Computed values

Crystal, Case, Functional, Remark, Result
H-terminated Si(110) (one H per surface Si atom), "etch step (*Si)(*SiH)SiH2 + H(g) → (*Si)SiH3 + *SiH• (H• breaking the Si-Si chain bond; once the site has reacted with 1 H2), 1.25 nm² cell", r2SCAN+rVV10, not checked against measurements, "reaction energy (from the separated reactants to the product, at the best site found) -0.95 eV"
MoOI* → MoI* + O* on the Si-terminated tetragonal MoSi₂(112) surface, -, rev-vdW-DF2, this method puts whole depositions too far uphill, reaction energy (each species adsorbed separately) -0.02 eV
CH₃CH₂CH(ads) → CH₃CH₂C(ads) + H(ads) on the Ru(0001) surface, -, optB88-vdW//rev-vdW-DF2, not checked against measurements, reaction energy (each species adsorbed separately) -0.71 eV
surface reaction CH₂N(CH₂)CH₂C(CH₂)O_ads → CH₂C(CH₂)O_ads + CH₂NCH₂_ads over Cu(111), -, rev-vdW-DF2, not checked against measurements, reaction energy (each species adsorbed separately) -0.03 eV